formula, symmetry, case, method, remark, result
"Mo(110), with half a layer of O in threefold hollows (2×1)", -, "C atom (in C8H10O2Ru; bonded to O and Ru) of reacted tricarbonyl(2,3-dimethylbutadiene)ruthenium (split into C8H10O2Ru (on Mo and O) and CO (on Mo)), coverage 0.89 per nm²", r²SCAN on r²SCAN+rVV10 geometries, other products may be lower, "ground-state partial charge on C from Bader analysis 0.99 e; net Bader charge of the core-ionized carbon atom, core-hole charge included 0.34 e; adsorbate Bader electron gain in the core-hole state (overstates charge transfer) 0.92"
a-InGaZnO₄ (cooling rate 270 K/ps), -, "Zn atom (bonded to 4 O; 2.78 Å from the defect) at an O vacancy holding two H (charge 0; as two H on metals; the missing O was bonded to 2 Ga and 1 Zn; nearest metals Zn at 1.8 Å, Ga at 2.0 Å, Ga at 2.2 Å, In at 3.6 Å and Zn at 3.7 Å)", HSE06 on r²SCAN geometries, such values missed their lab check; a learned potential made the glass; includes a lasting rearrangement of the glass, zinc-67 quadrupolar coupling C_Q -25.5 MHz
a free-standing (0001) film of 4 cation layers cut from wurtzite (P63mc) ZnO, -, "2×2 cell, with 2 × (F⁻ added on the positive face and H⁺ added on the negative face) per 36 Å² cell", PBEsol on r²SCAN+rVV10 geometries, "not checked against measurements; rough, as the bare film leaves this phase", "adsorption energy ΔE_ads of HF on the bare slab, normalized per pair of surface charges added (negative if stabilizing) -1.832 eV"
alpha-quartz SiO2, P3221, "interstitial N, charge +1, C1 symmetry, local vibrational mode: the only one, mainly a stretch of O-N", r2SCAN, -, "fraction of the mode's kinetic energy localized on the defect's N atom 0.52; modal KE fraction (O neighbour, 1.21 Å from defect N) 0.47; angle between the c axis and the displacement of the defect N atom 73 °"
perovskite SrTiO₃ with 1 Ga and 1 Nb both substituting for Ti per 8 formula units, -, "stress-free P1 cell, most stable ordering found, pseudocubic frame with a ≤ b ≤ c, single-domain state at 0 K, strain held fixed", r²SCAN+rVV10 with PBEsol's Born charges and ε∞, "this method missed its lab check; a very soft mode makes the permittivity uncertain along one axis; functionals disagree over twofold along one direction; the cell is polar, so this may be a frozen ferroelectric's response; omits the quantum motion that keeps real SrTiO3 non-polar", minimum principal static relative permittivity 109; intermediate principal static relative permittivity 128; max. principal static k-value 1020
D513 Ni2Al3(11-20) / 7 atomic planes of Ta-terminated rock-salt TaN(111) / D513 Ni2Al3(11-20) junction, -, "listed bottom to top, 4:16:4 surface-cell match, strain ≤ 2.1%, close-packed rows parallel", r2SCAN, an idealized interface, "interplanar spacing across the interface between TaN and the upper Ni₂Al₃ 2.19 Å; min. N-Al interatomic distance, TaN/Ni₂Al₃ (top interface) 3.53 Å; min. N-Ni interatomic distance, TaN/Ni₂Al₃ (top interface) 3.32 Å; min. Ta-Al interatomic distance, TaN/Ni₂Al₃ (top interface) 2.64 Å; min. Ta-Ni interatomic distance, TaN/Ni₂Al₃ (top interface) 2.51 Å"
appearance of Cl⁺ from gaseous ZnCl₂(OH₂) under electron impact (co-products: ZnCl(OH₂) + 2 e⁻), -, -, r²SCAN-D4//ωB97X-D3(BJ), not checked against measurements, thermochemical onset at 0 K 17.55 eV
Cl loss from IrCl₂Br₂⁺ to give IrClBr₂⁺ in the gas phase, -, -, ωB97M-V//ωB97X-D3(BJ), not checked against measurements; a ground state's spin is unsure, dissociation energy D_0 2.44 eV
clean TiN(100) surface, -, "reaction [C4H9S]* + Ru(tmm)(CO)3 → [C4H9S]Ru(tmm)(CO)2* + CO (Ru(tmm)(CO)3 = tricarbonyl(trimethylenemethane)ruthenium) at a full inhibitor layer of butanethiol (bound by BuSH → C4H9S* + ½ H2; 5.6 per nm²), 1.78 nm² supercell", rev-vdW-DF2//r²SCAN+rVV10, "not checked against measurements; from a constrained structure, not a true saddle; its electronic state is in doubt; the reference layer relaxed to a lower form", activation barrier relative to the adsorbed state 5.33 eV
reaction EtCpH* → (EtCp)* + H* on Si-terminated CoSi2(111), -, EtCpH: 1-ethylcyclopentadiene, RPBE//rev-vdW-DF2, not checked against measurements, reaction energy with each species adsorbed separately -0.13 eV
"SiHCl3 adsorbed on 4H-SiC(0001), with one OH on each top Si atom", -, "coverage 1.02 per nm², intact", r²SCAN+rVV10, not checked against measurements; an idealized termination, adsorption energy (negative if bound) -0.37 eV
amorphous Si3N4 with 4.3 NH2 and 4.3 NH per nm², -, "reaction [C4H11N]* + MoO2Cl2 → [C4H11N]·MoO2Cl2 at a full inhibitor layer of butylamine (bound by BuNH2 → C4H11N*; 1.7 per nm²), 1.16 nm² cell, gas at 10 Pa", transition-state theory on rev-vdW-DF2//r²SCAN+rVV10, not checked against measurements; its edge-sharing tetrahedra may be unusually reactive; one patch of a glass that a learned potential made; the slab has a lower form; with estimated vibrations, "Ea,des of the gaseous product at 400 °C (Arrhenius) 0.97 eV; decadic logarithm of the rate constant for release of the gaseous product from the surface in s⁻¹ at 400 °C 11.4"
amorphous Al2O3 with 7.2 OH per nm², -, "reaction O-H* + MoCl5 → O-MoCl4* + HCl at a full inhibitor layer of methanesulfonic acid (bound by MeSO3H + OH* → CH3SO3* + H2O; 3.6 per nm²), less one molecule per cell,, 1.11 nm² cell", optB88-vdW//r²SCAN+rVV10, not checked against measurements; one patch of a glass that a learned potential made; the slab has a lower form, "apparent barrier (transition state vs. separated reactants) -0.47 eV; activation barrier relative to the adsorbed state 0.73 eV; ΔETS = ETS(with inhibitor) − ETS(without inhibitor), best site on each surface 0.76 eV; reaction energy including product desorption, relative to the separated reactants -0.76 eV"
Si, -, "fluorine interstitial paired with a silicon vacancy, charge 0, spin 1/2, about Cs symmetry, nucleus: Si with 4 Si at 2.35 to 2.36 Å, 3.74 Å from the atom with the most spin, mean of 2 alike", PBEsol on HSE06 geometries, the isotropic part lacks core polarization, ²⁹Si isotropic hyperfine coupling constant -26.3 MHz; axial component b of the ²⁹Si hyperfine tensor (A∥ = a + 2b) -3.15 MHz
gas-phase dissociative ionization e⁻ + AlMe2I → AlMeI⁺ + CH3 + 2 e⁻, -, -, B2GP-PLYP-D3(BJ)//ωB97X-D3(BJ), not checked against measurements, thermochemical onset at 0 K 10.04 eV
CH₂N* → CH₂* + N* on the Al-terminated RuAl(100) surface, -, -, harmonic transition-state theory on RPBE//rev-vdW-DF2, -, "log10(k1/s⁻¹), forward step, T = 200 °C -6.7; log10(k1/s⁻¹), forward step, T = 300 °C -3.3; log10(k1/s⁻¹), forward step, T = 400 °C -0.9; log10 of the reverse rate constant in s⁻¹ at 300 °C, per site at unit coverages -1.3"
ZrO₂ in the polar orthorhombic (Pca2₁) phase with anion-site N (6.25%) and compensating vacancies on 3.12% of the O sites, -, fully relaxed Zr₃₂O₅₈N₄ supercell, r2SCAN, the polar phase is strongly distorted; a more distorted form of the stress-free polar phase is lower, "mean static dielectric constant at fixed strain 28.4; ε11^S (static, a = long axis) 22.6; static dielectric constant along b at fixed strain 30.8; ε33^S (static, polar axis c) 31.7"
single Mo adatom on a single pseudomorphic layer of Ir on Ru(0001), -, -, r²SCAN+rVV10, this method missed its lab check on metal adatoms; the added element's arrangement is assumed, "adatom adsorption energy, E_ads = E(slab+atom) − E(slab) − E(atom) -4.751 eV"
"hydroxylated m-HfO₂(-111) surface (OH coverage: 2.3 nm⁻² terminal, 2.3 nm⁻² bridging)", -, "gain peak (mostly the O-H stretch of OH bonded to two Hf) in the infrared difference spectrum (after less before, reacting groups only, field normal to the surface, 20 cm-1 line width) of the step OH* + CF3COOH → O2CCF3* + H2O, cell area 1.3 nm²", r²SCAN+rVV10, not checked against measurements; the product may have lower forms, "IR intensity gain per cell, expressed as a single line of equal peak height 19 km/mol"
isolated Ar⁰–Y⁰ atom pair, -, "lowest-energy electronic solution found, head-on encounter, energy as ECM", scalar-relativistic CCSD(T), not checked against measurements, turning-point distance for a collision energy of 1000 eV 0.547 Å; turning-point distance for a collision energy of 3000 eV 0.374 Å
reaction Ta(O)H₂(g) + e⁻ → TaH₂(g) + O⁻(g), -, -, r²SCAN-D4//ωB97X-D3(BJ), not checked against measurements; a ground state's spin is unsure, thermochemical onset at 0 K 7.11 eV
formation of [Ru(C₇H₄O₃)(H₂O)₄]⁺ from [Ru(H₂O)₆]³⁺ and C₇H₄O₃²⁻ in aqueous solution with release of 2 H₂O, -, "ligand, in any protonation state: salicylate", ωB97M-V/SMD//B3LYP-D4 with 12 explicit outer waters, this method missed its lab check; the method's mean absolute error on like measurements is 1.8 log units, binding constant expressed as log10 K at 25 °C 18.4; standard Gibbs free energy of reaction at 25 °C -104.8 kJ mol⁻¹
α-Ga₂O₃, R-3c, chlorine interstitial, DD-RSH-CAM, a lower state may be missing; an unsure finite-size correction; the host's gap may be too wide; this method missed its lab check, (5+/+) level relative to the valence band maximum 2.26 eV; (5+/+) level's depth below the conduction band minimum 3.64 eV
gas-phase ion-pair formation e⁻ + Co(CO)(NO)(CNMe) → Co(CO)(NO)⁺ + CNMe⁻ (as loosely held pieces) + e⁻, -, CNMe: methyl isocyanide, ωB97M-V//ωB97X-D3(BJ), not checked against measurements; spin-contaminated, thermochemical onset at 0 K 8.89 eV